At the HSE06 level, the (110) surface of MgScRhPt in F-43m (6.7 Å film) shows a work function Φ of 4.14 eV.

At the PBEsol level, the (010) facet of In3Ga2P2As3 in Cm (6.2 Å film) shows an electron affinity of 4.72 eV.

According to PBEsol, a neutral Ni(Yb) center in cubic Laves phase YbNi2 (24-atom cell) has an electron spin polarization in an energy window around E_F of -13.91 % and a largest atomic spin magnetic moment of 0.167 Bohr magnetons.

According to HSE06, Y4Co3NiSn2 in Cm has a magnetization M of 0.38 μB/atom.

At the PBEsol level, a S(C) center in cubic tantalum carbide (1 in 27) shows a density of states N(E) averaged over approximately E_F ± 0.4 eV of 0.323 states/eV per atom.

According to PBEsol, a neutral P(Ge) center in PbGeP2O8 in C2/c (48-atom cell, from the pure elements) has a ΔE_f of 2.30 eV.

At the SOGGA level, the (100) facet of Ba2Bi2S5 in C2/m (11.8 Å film) (remark: doubtful: it includes the strain energy of another functional's geometry) shows a surface energy γ of 0.28 J m⁻².

At the r²SCAN+SOC level, the (101) facet of Zr4AgZn in P4/mmm (9.4 Å film) shows a density of states N(E) averaged over approximately E_F ± 0.2 eV of 1.001 states/eV per atom.

According to r2SCAN, Au substituting for Zn in Ti2CoZn in P4/mmm (1 in 8) (remark: doubtful: the cells may be in different spin or electronic states, so their differences needn't come from the stated change) has a substitution energy of -2.72 eV.

According to DD-r²SCANH, a neutral V(Te) center (site 2 of 2) in ordered CdS0.2Te0.8 in I-4m2 (30-atom cell) has a calculated max. energy gap near E_F of 1.831 eV and a calculated gap between the highest occupied and lowest unoccupied levels of 1.831 eV.

According to PBEsol, the (10-10) facet of MgIrGe in P-62m (17.1 Å film) has a surface energy γ of 1.73 J m⁻².

At the HSE06 level, the (100) facet of Fe2Ir in C2/m (4.2 Å film) shows a magnetization M of 2.58 μB/atom.